Be4TeO7(1 1 0) surface (No. 216)
functional: r²SCAN
surface energy: 1.3 J/m2

Bi4SnTe7 (No. 164), start: r²SCAN
functional: GW (G0W0@r2SCAN)
theoretical band gap: 0.6 eV

NiZn3(1 1 2) surface (No. 139)
functional: PET-MAD, on structures that it relaxed and DFT didn't
remark: on (112), with the saddle 0.21 eV below the gas
barrier to splitting gaseous H2 by a learned potential, which relaxed the structures: 0.00 eV

NaMnAsO4 (Pnma)
functional: r2SCAN+rVV10
density: 4.11 g/cm³
energy above competing phases: -5 meV/atom
cohesive energy: 4.57 eV/atom

Y3CuSi2 (No. 62)
functional: r²SCAN
energy of formation: -0.7 eV/atom

CaHfAs2 (No. 166)
functional: r²SCAN
volume: 23 Å³/atom

RbBiO2 (No. 15)
functional: r2SCAN+rVV10
net moment: 0.0 μB/atom

PbNd2Si2S8 (No. 9)
functional: r²SCAN
shear modulus: 17 GPa
Young's modulus: 45 GPa

BeSnAsP(2 2 -3) surface (No. 9)
functional: r2SCAN+rVV10
surface energy: 1.1 J/m2

LuNiGe2 (No. 71)
functional: r²SCAN
energy of formation: -0.7 eV/atom

CrNbI6 (No. 146)
functional: r²SCAN
density: 4.91 g/cm³
energy above competing phases: 25 meV/atom
cohesive energy: 2.80 eV/atom

C15 CaPt2 (Fd-3m), (331) surface
functional: r2SCAN+rVV10
surface energy: 1.7 J/m2